Computed values

| formula | symmetry | system | method | remark | result |
|---|---|---|---|---|---|
| tetragonal NbMo4Pt2Al | P-4m2, #115 | on the lattice of NbMo4Pt2Cu | DFT-PBEsol | - | N(E) within ~0.2 eV of EF 0.821 states/eV per atom |
| monoclinic MgZnHfTiN4 | P2/m, #10 | -1.2% biaxial strain in the (001) plane | DFT-PBEsol | - | frequency of the lowest Γ-point optical mode (negative values denote imaginary frequencies) -172.2 cm^-1 |
| Ti2Pd2Cu2InAl | P-4m2 | - | PET-OMat-S (machine-learned potential) | - | c44 77.14 GPa; Poisson's ratio from the Hill-averaged bulk and shear moduli 0.361; polycrystalline longitudinal elastic wave velocity vl 4.888 km/s; polycrystalline transverse sound velocity 2.282 km/s; elastic Debye temperature θD 308.2 K |
| NaYSeTe | I212121 | -1.6% biaxial strain in the (001) plane | PET-MAD-S 1.6 (machine-learned potential) | - | strain energy per atom 2.911 meV per atom; mean in-plane stress σ∥ (positive = tensile) -0.737 GPa |
| rhombohedral CaGeTe2 | R-3m, #166 | - | SCAN0 | - | calculated minimum direct band gap 2.831 eV |
| orthorhombic Rh3Al5 | Cmm2, #35 | - | PET-MAD-S 1.6 (machine-learned potential) | without LO-TO splitting | highest-frequency Γ mode without LO–TO splitting 423 cm^-1 |
| Sn7Si | R3m | +1.5% biaxial strain in the (11-20) plane | DFT-r2SCAN | - | frequency of the lowest Γ-point optical mode (negative values denote imaginary frequencies) 31.89 cm^-1 |
| orthorhombic ordered Sn0.25Si0.5Ge0.25 | Imm2, #44 | - | DFT-HSE06 | - | enthalpy of mixing ΔH_mix from the Imm2 end members SnSi3 and SnGe3 11.95 meV per atom |
| monoclinic InGa2Al2Sb5 | Cm, #8 | - | PET-OMat-S (machine-learned potential) | - | mean atomic volume 31.3 Å3/atom |
| trigonal CdBe5S5Se | P3m1, #156 | - | DFT-PBEsol | - | calculated minimum direct band gap 1.851 eV |
| monoclinic Au3CuAg2 | C2/m, #12 | - | DFT-PBEsol | - | frequency of the lowest Γ-point optical mode (negative values denote imaginary frequencies) 66.65 cm^-1 |
| orthorhombic TiSiO4 | Cmmm, #65 | - | DFT-PBEsol | - | effective mass of electrons 0.82 m_0 |
| hcp Au | - | - | DFT-r2SCAN | - | N(E) within ~0.2 eV of EF 0.278 states/eV per atom |
| Al2PSb | R3m | - | DFT-r2SCAN | - | lattice parameter along the a axis 4.117 Å; cell parameter along the c axis 40.52 Å; volumetric mass density 3.463 g cm⁻³; mean distance to the closest neighbouring atom 2.467 Å; min. P–1NN distance 2.370 Å; longest P–X distance (X = first-shell neighbor) 2.475 Å |
| tetragonal MgMoRu2 | P4/mmm, #123 | - | DFT-PBEsol | - | frequency of the lowest Γ-point optical mode (negative values denote imaginary frequencies) 116.2 cm^-1; phonon contribution to the basal-plane electrical resistivity at 300 K 19.13 μΩ·cm; e-ph resistivity at 300 K (I ∥ c) 47.50 μΩ·cm; electron-phonon coupling strength λ 0.868; electronic mean free path at T = 300 K 10.03 nm |
| orthorhombic Ti5Al | Cmmm, #65 | - | vdW-DF-cx | - | N(E) within ~0.2 eV of EF 1.271 states/eV per atom |